Computed values

| Compound | Case | Functional | r_Ga–F (breaking bond) [Å] | Mayer bond order of the scissile gallium–fluorine bond | r_H–S (breaking bond) [Å] | Mayer bond order of the scissile hydrogen–sulfur bond | Distance between the Ga and S atoms of the bond being made [Å] | Mayer bond order (MBO) of the Ga–S bond being formed |
|---|---|---|---|---|---|---|---|---|
| transition state for the gas-phase protolysis reaction GaF3 + CH3SH → Ga(CH3S)F2 + HF | on the singlet surface | ωB97X-D3(BJ) | 1.96 | 0.52 | 1.64 | 0.51 | 2.28 | 0.83 |